Calculations on Ta2WB6 in R-3m (+2% uniaxial strain along [11-20], other dimensions held) with PET-OMat-S (machine-learned potential) yield an energy relative to the unstrained cell of 6.198 meV/atom and a uniaxial stress, positive in tension of 10.62 GPa.

Calculations on trigonal Al2In in P-3m1 (biaxial ε_∥ = -1%, (0001) plane) with PET-MAD-S 1.6 (machine-learned potential) yield an energy relative to the unstrained cell of 1.054 meV/atom and a mean in-plane stress, positive in tension of -0.889 GPa.

With PBEsol, we obtain for orthorhombic PbCs2Te2 in Ibam (biaxial ε_∥ = -1.2%, (001) plane) an energy relative to the unstrained cell of 1.286 meV/atom and a mean in-plane stress, positive in tension of -0.349 GPa.

Calculations on HfTi4N in C2/c (+2.4% biaxial strain in the (010) plane) with PET-MAD-S 1.6 (machine-learned potential) yield an energy relative to the unstrained cell of 12.64 meV/atom and a mean in-plane stress, positive in tension of 5.248 GPa.

With bond-order (force field), we obtain for rhombohedral Zn5Cd2Te7 in R3m (biaxial ε_∥ = +0.5%, (0001) plane) an energy relative to the unstrained cell of 0.341 meV/atom and a mean in-plane stress, positive in tension of 0.368 GPa.

With PET-OMat-S (machine-learned potential), we obtain for monoclinic Zn2PbCs2S4 in C2/m (biaxial ε_∥ = +1.6%, (001) plane) an energy relative to the unstrained cell of 2.579 meV/atom and a mean in-plane stress, positive in tension of 0.873 GPa.

With HSEsol+SOC, we obtain for hexagonal CdZnFr2As2 in P-6m2 (biaxial ε_∥ = +1%, (0001) plane) an energy relative to the unstrained cell of 2.138 meV/atom and a mean in-plane stress, positive in tension of 1.024 GPa.

Calculations on tetragonal Hf2Ge in I4/mcm (uniaxial [110] strain of -1.5%) with r²SCAN+D3(BJ)+SOC yield an energy relative to the unstrained cell of 3.120 meV/atom and a uniaxial stress, positive in tension of -3.580 GPa.

With rev-vdW-DF2, we obtain for triclinic TeSe in P1 (+1% [100] uniaxial strain, lateral dimensions fixed) (remark: doubtful: it relaxed to a cell whose proportions differ from the given one's by over 8%) an energy relative to the unstrained cell of 0.312 meV/atom and a uniaxial stress, positive in tension of 0.407 GPa.

With PET-MAD-S 1.6+D3(BJ) (machine-learned potential), we obtain for β-AlAgO2 (biaxial ε_∥ = +1%, (001) plane) an energy relative to the unstrained cell of 0.909 meV/atom and a mean in-plane stress, positive in tension of 1.114 GPa.

With r2SCAN, we obtain for orthorhombic ZrCu2Cs2Te4 in C222 (biaxial ε_∥ = -0.75%, (001) plane) an energy relative to the unstrained cell of 0.685 meV/atom and a mean in-plane stress, positive in tension of -0.379 GPa.

With vdW-DF2, we obtain for rhombohedral graphite (C) in R-3m (+1.5% [11-20] uniaxial strain, lateral dimensions fixed) an energy relative to the unstrained cell of 6.137 meV/atom and a uniaxial stress, positive in tension of 14.02 GPa.